Calculated properties

orthorhombic ordered Cd0.5Zn0.5Se (#26) by DFT (PBEsol) => mean atomic volume 25.0 Å³ per atom